Simulation summary

HSE06 gives lithium erbium oxide (LiErO2) in I41/amd (remark: 4f levels left out) a theoretical direct band gap of 6.06 eV. HSE06 gives sodium yttrium copper sulfide (NaY2CuS4) in R3m a theoretical direct band gap of 3.05 eV. r²SCAN+rVV10 predicts that RhAsTe in Pbca has a theoretical direct band gap of 0.70 eV. HSE06 predicts that copper manganese bromide (CuMnBr4) in I-4 has a theoretical direct band gap of 2.08 eV and a ρ of 3.54 g/cm3. r²SCAN+rVV10 predicts that rubidium zirconium chloride (Rb3Zr2Cl9) in P63/mmc has a theoretical direct band gap of 0.98 eV. HSE06 predicts that CuScPN3 in Cc has a theoretical direct band gap of 2.98 eV and a ρ of 4.47 g/cm3. r²SCANh predicts that Ba3ZnTa2O9 in P63/mmc has a theoretical direct band gap of 4.89 eV, a theoretical band gap with SOC of 4.81 eV, a ρ of 7.63 g/cm3 and an energy above the convex hull of competing phases of 34 meV/atom. Experimentally, Ba3ZnTa2O9 (perovskite, P-3m1) has a density of 7.944 g/cm³ (theoretical density from lattice constants). HSE06 gives Ba2Ca(BO3)2 in C2/m a theoretical direct band gap of 6.48 eV. r²SCAN+U gives Fe2HF7 in I41md a theoretical direct band gap of 3.57 eV. r²SCAN+U predicts that nickel platinum oxide (Ni2PtO4) in Cmmm has a theoretical direct band gap of 2.46 eV. HSE06 gives gallium oxide hydroxide in I41md a theoretical direct band gap of 4.83 eV. In the lab, GaO(OH) (α, orthorhombic, Pnma) shows an optical gap of 5.27 eV (direct allowed, sol-gel film on quartz annealed at 300 C, UV-VIS absorption). HSE06 gives potassium silver mercury sulfide (KAg3HgS3) in P-6c2 a theoretical direct band gap of 1.50 eV.